HSE06+D3(BJ) predicts that MoReSn2S8 [P-6m2] has an electronic DOS in a window of about ±0.4 eV centered on the Fermi energy of 0.162 states/eV per atom. TM predicts that neutral interstitial scandium in Sc5CO5 [#12] (supercell of 33 atoms) has an electronic DOS in a window of about ±0.4 eV centered on the Fermi energy of 0.238 states/eV per atom. LDA predicts that a manganese-for-antimony substitution in LaYSbTe [#160] (1 of 7 replaced) has an electronic DOS in a window of about ±0.4 eV centered on the Fermi energy of 0.470 states/eV per atom. r²SCAN+rVV10 predicts that MgFe4Sn6 [I-42m] has an electronic DOS in a window of about ±0.4 eV centered on the Fermi energy of 0.563 states/eV per atom, a spin polarisation near the Fermi level of -21.60 % and a max. atomic spin moment ms of 2.412 Bohr magnetons. r²SCAN predicts that MnFe3Co2SnSi [#115] has an electronic DOS in a window of about ±0.4 eV centered on the Fermi energy of 0.722 states/eV per atom, a spin polarisation near the Fermi level of -8.49 % and a max. atomic spin moment ms of 2.905 Bohr magnetons. PBEsol predicts that a tungsten-for-tantalum substitution (6-fold site) in ZrTa2 [#194] (1 of 24 replaced) has an electronic DOS in a window of about ±0.4 eV centered on the Fermi energy of 1.292 states/eV per atom. SG4 gives In5GaN4As2 [#1] an electronic DOS in a window of about ±0.4 eV centered on the Fermi energy of 0.076 states/eV per atom. PBEsol gives a ruthenium-for-titanium substitution in cubic titanium trifluoride (1 of 8 replaced) an electronic DOS in a window of about ±0.4 eV centered on the Fermi energy of 0.475 states/eV per atom, a spin polarisation near the Fermi level of 89.29 %, a net μ_spin per cell of 6 Bohr magnetons and a max. atomic spin moment ms of 0.774 Bohr magnetons. HSE06 gives platinum (Pt) [#194] an electronic DOS in a window of about ±0.4 eV centered on the Fermi energy of 1.174 states/eV per atom. PBEsol predicts that a nitrogen-for-carbon substitution in GdCoC [#131] (1 of 8 replaced) has an electronic DOS in a window of about ±0.4 eV centered on the Fermi energy of 0.718 states/eV per atom, a spin polarisation near the Fermi level of 9.42 %, a net μ_spin per cell of 55.61 Bohr magnetons and a max. atomic spin moment ms of 6.900 Bohr magnetons. PBEsol predicts that a neutral antimony-site vacancy (3-fold site) in potassium vanadium antimonide (KV3Sb5) [#191] (supercell of 27 atoms) has an electronic DOS in a window of about ±0.4 eV centered on the Fermi energy of 0.467 states/eV per atom. r²SCAN predicts that Hf substituting for Zr (site 4 of 4) in Zr5Te6 [P-3m1] (1 in 15) has an electronic DOS in a window of about ±0.4 eV centered on the Fermi energy of 0.552 states/eV per atom.